Calculated properties

According to a search for surface states (r²SCAN), Cd3BeSe4 (I-42m) (remark: may differ on a face or cut of like energy) has a calculated in-gap extent of unoccupied surface states below the bulk CBM of 0.00 eV, a calculated in-gap extent of occupied surface states above the bulk VBM of 0.00 eV and a calculated energy range of the band gap covered by surface states of 0.00 eV.